First-principles data

Calculations on tetragonal Y-Au-Ga compound YAuGa₆ (space group P4/mmm) with DFT-r2SCAN yield a density of states at the Fermi energy including spin-orbit interaction of 0.19 per eV per atom. Calculations on tetragonal V-Ir-Pt compound VIr₂Pt (space group P4/mmm) with DFT-r2SCAN yield a density of states at the Fermi energy including spin-orbit interaction of 0.69 per eV per atom and an atomisation energy per atom including spin-orbit effects of 6.12 eV atom⁻¹. Calculations on In8Sb (space group I4/mmm) with DFT-r2SCAN yield a density of states at the Fermi energy including spin-orbit interaction of 0.46 per eV per atom. Calculations on tetragonal Hf-Mn-Au compound Hf₂MnAu (space group P4/mmm) with DFT-r2SCAN yield a density of states at the Fermi energy including spin-orbit interaction of 0.58 per eV per atom. Calculations on orthorhombic ScTa₄B₆ (scandium tantalum boride) (space group Cmmm) with DFT-r2SCAN yield a density of states at the Fermi energy including spin-orbit interaction of 0.17 per eV per atom and an atomisation energy per atom including spin-orbit effects of 7.37 eV atom⁻¹. Calculations on TiTaW4 (space group Cmmm) with DFT-r2SCAN yield a density of states at the Fermi energy including spin-orbit interaction of 0.63 per eV per atom and an atomisation energy per atom including spin-orbit effects of 7.17 eV atom⁻¹. Calculations on La5Bi3Br (space group P63/mcm) with r2SCAN+rVV10 yield a density of states at the Fermi energy including spin-orbit interaction of 0.54 per eV per atom. With DFT-r2SCAN, we obtain for tetragonal Ta-Pt-Ga compound TaPt₉Ga₂ (space group P4/mmm) a density of states at the Fermi energy including spin-orbit interaction of 0.39 per eV per atom. Calculations on rhombohedral Rh-Ir-Pt compound RhIr₂Pt (space group R3m) with DFT-r2SCAN yield a density of states at the Fermi energy including spin-orbit interaction of 1.15 per eV per atom and an atomisation energy per atom including spin-orbit effects of 5.79 eV atom⁻¹. With DFT-r2SCAN, we obtain for tetragonal Ti-Co-Pt compound Ti₂Co₂Pt (space group P4/mbm) a density of states at the Fermi energy including spin-orbit interaction of 0.53 per eV per atom and an atomisation energy per atom including spin-orbit effects of 5.23 eV atom⁻¹. With DFT-r2SCAN, we obtain for rhombohedral Hf₂C (hafnium carbide) (space group R3̄m) a density of states at the Fermi energy including spin-orbit interaction of 0.66 per eV per atom and an atomisation energy per atom including spin-orbit effects of 7.29 eV atom⁻¹. Calculations on BaAlBi2 (space group P4/nmm) with r2SCAN+rVV10 yield a density of states at the Fermi energy including spin-orbit interaction of 0.40 per eV per atom. With DFT-r2SCAN, we obtain for tetragonal Fe-Au-Al compound Fe₂AuAl (space group I4/mmm) a density of states at the Fermi energy including spin-orbit interaction of 0.38 per eV per atom. With DFT-r2SCAN, we obtain for rhombohedral Eu₆SbO₁₂ (space group R3̄) a density of states at the Fermi energy including spin-orbit interaction of 0.51 per eV per atom. With DFT-r2SCAN, we obtain for monoclinic ordered Sr₁.₅Ca₃.₅Pt₂ (space group C2/m) a density of states at the Fermi energy including spin-orbit interaction of 0.60 per eV per atom. Calculations on Ca2AgAu4Ge3 (space group P-4m2) with DFT-r2SCAN yield a density of states at the Fermi energy including spin-orbit interaction of 0.35 per eV per atom. Calculations on LaAuAl (space group Pnma) with DFT-r2SCAN yield a density of states at the Fermi energy including spin-orbit interaction of 0.79 per eV per atom. With DFT-r2SCAN, we obtain for tetragonal Sr₂Pd₄Bi₃As (strontium palladium bismuth arsenide) (space group P4̄m2) a density of states at the Fermi energy including spin-orbit interaction of 0.46 per eV per atom. Calculations on Cs3Cu2HgCl9 (space group P-3m1) with r2SCAN+U+rVV10 yield a density of states at the Fermi energy including spin-orbit interaction of 0.23 per eV per atom. With DFT-r2SCAN, we obtain for Nb4Ru4Ir5 (space group I4/m) a density of states at the Fermi energy including spin-orbit interaction of 0.55 per eV per atom and an atomisation energy per atom including spin-orbit effects of 6.71 eV atom⁻¹. With DFT-r2SCAN, we obtain for LiGdPt4 (space group F-43m) a density of states at the Fermi energy including spin-orbit interaction of 0.76 per eV per atom. Calculations on monoclinic Ti-Ir-Au compound TiIrAu (space group C2/m) with DFT-r2SCAN yield a density of states at the Fermi energy including spin-orbit interaction of 0.52 per eV per atom. With DFT-r2SCAN, we obtain for Pd3Sb (space group I4/mmm) a density of states at the Fermi energy including spin-orbit interaction of 0.26 per eV per atom. Calculations on monoclinic ordered TiTe₀.₅Se₀.₅ (space group P2₁/c) with DFT-r2SCAN yield a density of states at the Fermi energy including spin-orbit interaction of 0.56 per eV per atom. Calculations on Ag2Au5Zn3 (space group C2/c) with DFT-r2SCAN yield a density of states at the Fermi energy including spin-orbit interaction of 0.25 per eV per atom. Calculations on tetragonal Ca₂NiIr₃Si₄ (calcium nickel iridium silicide) (space group P4̄m2) with DFT-r2SCAN yield a density of states at the Fermi energy including spin-orbit interaction of 0.56 per eV per atom and an atomisation energy per atom including spin-orbit effects of 5.50 eV atom⁻¹. With DFT-r2SCAN, we obtain for cubic CuIr₂Te₄ (copper iridium telluride) (space group Fd3̄m) a density of states at the Fermi energy including spin-orbit interaction of 0.34 per eV per atom. Calculations on orthorhombic Ag-Au-Zn compound AgAu₅Zn₆ (space group Immm) with DFT-r2SCAN yield a density of states at the Fermi energy including spin-orbit interaction of 0.22 per eV per atom. Calculations on Hf2Ag3 (space group P4/nmm) with DFT-r2SCAN yield a density of states at the Fermi energy including spin-orbit interaction of 0.25 per eV per atom. Calculations on monoclinic Pd-Cu-Au compound PdCu₂Au₆ (space group C2/m) with DFT-r2SCAN yield a density of states at the Fermi energy including spin-orbit interaction of 0.32 per eV per atom. Calculations on rhombohedral Sc-Pt-Ag-Ga compound Sc₄Pt₂AgGa (space group R3̄m) with DFT-r2SCAN yield a density of states at the Fermi energy including spin-orbit interaction of 0.49 per eV per atom. With DFT-r2SCAN, we obtain for monoclinic Ir-Pt-Zn compound IrPt₂Zn₆ (space group C2/m) a density of states at the Fermi energy including spin-orbit interaction of 0.24 per eV per atom and an atomisation energy per atom including spin-orbit effects of 3.19 eV atom⁻¹.